Simulation summary

At the RPBE on rescaled r2SCAN geometries level, a free-standing 0.78 nm thick (111) film of RuAl (space group Pm-3m) (9 atomic layers, both faces Al-terminated) (remark: not checked against measurements) shows a formation energy per atom relative to the bulk compound at 0 K (chemical potential of excess atoms taken from aluminum metal) of 0.367 eV atom⁻¹ and a surface energy per nominal area at 0 K (excess atoms referenced to Al metal) of 1.68 J/m2.
According to RPBE on rescaled r2SCAN geometries, a self-supporting film (orientation (110), thickness 0.81 nm) of AlNi (space group No. 221) (4-atomic-layer-thick film) (remark: not checked against measurements) has a per-atom excess energy E_exc vs. bulk (0 K) of 0.269 eV atom⁻¹ and an effective surface energy γ_eff at 0 K (excess energy per nominal area) of 1.43 J/m2.
At the PBEsol on rescaled r2SCAN geometries level, a free-standing 0.63 nm diameter [001] nanowire of MoSi2 (space group I4/mmm) (18 atoms per repeat, as Mo6Si12) (remark: not checked against measurements) shows a per-atom excess energy E_exc vs. bulk (0 K) of 1.339 eV atom⁻¹ and an effective surface energy γ_eff at 0 K (excess energy per nominal area) of 2.52 J/m2.
According to RPBE on rescaled r2SCAN geometries, a self-supporting film (orientation (010), thickness 1.24 nm) of Si2Ti (space group No. 70) (a < b < c setting, 18 atomic planes, Si-terminated top and bottom, as-cut spacing of 0.72 Å to the next Ti plane) (remark: not checked against measurements) has a per-atom excess energy E_exc vs. bulk (0 K) of 0.243 eV atom⁻¹ and an effective surface energy γ_eff at 0 K (excess energy per nominal area) of 1.68 J/m2.
According to RPBE on rescaled r2SCAN geometries, a free-standing 1.18 nm diameter [111] nanowire of Mo (space group Im-3m) (19 atoms per repeat) (remark: not checked against measurements) has a per-atom excess energy E_exc vs. bulk (0 K) of 0.940 eV atom⁻¹ and an effective surface energy γ_eff at 0 K (excess energy per nominal area) of 2.80 J/m2.
At the PBEsol on rescaled r2SCAN geometries level, a free-standing 3.08 nm thick (100) film of Ir (space group Fm-3m) (16 atomic layers) (remark: not checked against measurements) shows a per-atom excess energy E_exc vs. bulk (0 K) of 0.189 eV atom⁻¹ and an effective surface energy γ_eff at 0 K (excess energy per nominal area) of 3.30 J/m2.
According to PBEsol on rescaled r2SCAN geometries, a freestanding [100]-oriented nanowire, 1.5 nm in diameter, of NiSi (space group No. 62) (wire stoichiometry Ni38Si38, 76 atoms in the 1D unit cell) (remark: not checked against measurements) has a per-atom excess energy E_exc vs. bulk (0 K) of 0.394 eV atom⁻¹ and an effective surface energy γ_eff at 0 K (excess energy per nominal area) of 2.00 J/m2.
According to RPBE on rescaled r2SCAN geometries, a freestanding [100]-oriented nanowire, 1.26 nm in diameter, of Si2W (space group No. 139) (wire stoichiometry W10Si20, 30 atoms in the 1D unit cell) (remark: not checked against measurements) has a per-atom excess energy E_exc vs. bulk (0 K) of 0.609 eV atom⁻¹ and an effective surface energy γ_eff at 0 K (excess energy per nominal area) of 2.25 J/m2.
According to r2SCAN on rescaled PBEsol geometries, a free-standing 0.23 nm thick (111) film of Pt (space group Fm-3m) (1 atomic layer) (remark: not checked against measurements) has a per-atom excess energy E_exc vs. bulk (0 K) of 1.353 eV atom⁻¹ and an effective surface energy γ_eff at 0 K (excess energy per nominal area) of 1.61 J/m2.
According to RPBE on rescaled r2SCAN geometries, a self-supporting film (orientation (111), thickness 2.38 nm) of Au (space group No. 225) (10-atomic-layer-thick film) (remark: not checked against measurements) has a per-atom excess energy E_exc vs. bulk (0 K) of 0.049 eV atom⁻¹ and an effective surface energy γ_eff at 0 K (excess energy per nominal area) of 0.51 J/m2.
According to r²SCAN, a self-supporting film (orientation (112), thickness 0.44 nm) of NbP (space group No. 109) (Nb-terminated upper face, dissimilar lower face, 4 atomic layers) (remark: not checked against measurements) has a per-atom excess energy E_exc vs. bulk (0 K) of 0.869 eV atom⁻¹ and an effective surface energy γ_eff at 0 K (excess energy per nominal area) of 1.89 J/m2.
At the RPBE on rescaled r2SCAN geometries level, a free-standing 0.48 nm diameter [110] nanowire of Cu (space group Fm-3m) (4 atoms per repeat) (remark: not checked against measurements) shows a per-atom excess energy E_exc vs. bulk (0 K) of 0.797 eV atom⁻¹ and an effective surface energy γ_eff at 0 K (excess energy per nominal area) of 1.27 J/m2.